Calculated properties

We ran DFT (PBE) on betaII-lithium iron orthosilicate and found that its formation energy is -2.1 eV per atom.